Simulation summary

BaMg3Pt2 (C2/m), neutral Pt vacancy, Pt-rich
functional: DFT (r2SCAN)
defect formation energy: 1.7 eV

Ba4Mn3O10 (Cmce), neutral Mn vacancy, Mn-rich
functional: r²SCAN+U
defect formation energy: 8.4 eV